DFT results

When Mn2La3N5 (space group Immm) is calculated with r²SCAN, the E_form is -1.19 eV per atom.
We ran AFQMC on cohesion (with the RPA's size correction) on aluminum phosphate (space group I-4) and found that its AFQMC cohesive energy is 5.90 eV per atom and its ratio of the correlation contribution to the total cohesive energy is 32 %.
When ordered Hf0.5Zr0.5Cl4 (space group P2) is calculated with GGA-PBE, the magnetic moment is 0.00 μ_B/atom.
We ran r²SCAN on Y3BeI3 (space group P-31m) and found that its largest site-resolved magnetic moment is 0.14 μB, its saturation magnetic polarisation Js is 0.04 T, its magnitude of the spin polarisation P at the Fermi energy is 34 % and its energy of the lowest non-ferromagnetic order relative to the ferromagnetic state is 29 meV per magnetic atom.
We ran r2SCAN+U on Li3Co5O8 (space group R-3m) and found that its E_form is -1.55 eV per atom.
We ran HSE on TiHf2O6 (space group P2_1/c) and found that its calculated VBM–CBM gap is 4.69 eV.
We ran r²SCAN on CaNiGeH (space group P4/nmm) and found that its mass density is 4.67 g/cm³, its energy relative to competing phases is 30 meV atom⁻¹, its cohesive energy is 3.81 eV per atom and its D(EF) is 0.32 per eV per atom.
We ran r²SCAN on K2ZrSiO5 (space group Cmcm) and found that its magnetic moment is 0.00 μ_B/atom.
When Ga2TeSe4 (space group I4/m) is calculated with HSE, the calculated VBM–CBM gap is 2.22 eV.
When Mo2PbTl2O8 (space group R-3m) is calculated with HSE, the calculated VBM–CBM gap is 4.34 eV.
When HgBiO2Br (space group Pbcn) is calculated with r2SCAN+D4, the mass density is 8.53 g/cm³ and the energy relative to competing phases is 31 meV atom⁻¹.
We ran r2SCAN+U on FeB2O4 (space group P2_1/c) and found that its largest site-resolved magnetic moment is 3.48 μB, its saturation magnetic polarisation Js is 0.00 T and its energy of the lowest non-ferromagnetic order relative to the ferromagnetic state is -3 meV per magnetic atom.